compound  space group  system  theory  result  observed
GdHfN2  R-3m  -  PBE  density 11.35 g/cm³; energy above competing phases -79 meV/atom; cohesive energy 6.85 eV/atom; states at Fermi level 0.28 per eV per atom  -
ScOF  Pmmn  -  rev-vdW-DF2  density 3.72 g/cm³; energy above competing phases 55 meV/atom  -
KCuO  I4₁/amd  -  r2SCAN  density 3.05 g/cm³; energy above competing phases 88 meV/atom; cohesive energy 3.53 eV/atom  KCuO (KAgO type, I-4m2): density = 3.32 g/cm³ (X-ray density)
BaMnO₂  P2₁/c  -  r2SCAN+U  density 5.46 g/cm³; energy above competing phases 23 meV/atom  -
CoCl2  R-3m  -  PBE  density 2.96 g/cm³; energy above competing phases -21 meV/atom; cohesive energy 3.24 eV/atom  density = 3.37 g/cm³ (298 K), cohesive energy = 3.47 eV per atom
AlPaO₄  I4₁/amd  -  r2SCAN  density 6.95 g/cm³; energy above competing phases 17 meV/atom; cohesive energy 7.16 eV/atom  -
Sr₄FeScO₈  P4/mmm  -  r2SCAN  density 4.91 g/cm³; energy above competing phases 66 meV/atom; cohesive energy 5.53 eV/atom; states at Fermi level 0.42 per eV per atom  -
Sc3ZnB4  Pmmm  -  r2SCAN  density 4.17 g/cm³; energy above competing phases 71 meV/atom; cohesive energy 5.50 eV/atom; states at Fermi level 0.39 per eV per atom  -
Ca₂Pt₂SnSi  P2₁  -  r2SCAN  density 7.18 g/cm³; energy above competing phases 95 meV/atom; cohesive energy 4.85 eV/atom; states at Fermi level 0.21 per eV per atom  -
Cu2Pt3S4  P21/c  -  r2SCAN+rVV10  density 9.26 g/cm³; energy above competing phases 8 meV/atom; cohesive energy 4.74 eV/atom  -
Rb2BaAu4Te4  Pmm2  -  r2SCAN  density 6.46 g/cm³; energy above competing phases 33 meV/atom; cohesive energy 3.18 eV/atom  -
CaMnGa  P4/nmm  -  r2SCAN  density 4.04 g/cm³; energy above competing phases 4 meV/atom; cohesive energy 3.07 eV/atom; states at Fermi level 0.36 per eV per atom  -
Mn₃Ti₃O₈  R-3m  -  r2SCAN  density 4.59 g/cm³; energy above competing phases 41 meV/atom; cohesive energy 6.01 eV/atom; states at Fermi level 0.21 per eV per atom  -
ScTi₄N₅  I4/m  -  r2SCAN  density 5.19 g/cm³; energy above competing phases 16 meV/atom; cohesive energy 6.65 eV/atom; states at Fermi level 0.40 per eV per atom  -
SrIr₂As₂  I4/mmm  without spin polarization  r2SCAN  density 10.23 g/cm³; cohesive energy 5.05 eV/atom; states at Fermi level 0.41 per eV per atom  -
LaMnH₃  P4/mmm  -  r2SCAN  density 5.90 g/cm³; energy above competing phases 235 meV/atom; cohesive energy 3.15 eV/atom; states at Fermi level 0.47 per eV per atom  -